{"formula": "LaTi2CoPd", "sg": "I4mm", "xc": "DFT-PBEsol", "density of states N(E) averaged over approximately EF ± 0.2 eV [states/eV per atom]": 0.784, "GH [GPa]": 32.13, "E_Hill [GPa]": 88.05, "single-crystal elastic constant C11 [GPa]": 176.5, "single-crystal elastic constant C12 [GPa]": 86.72, "single-crystal elastic constant C13 [GPa]": 89.86}
{"formula": "palladium diantimonide", "sg": "Pnnm, no. 58", "xc": "vdW-DF3-opt2", "E_form [eV/atom]": -0.31}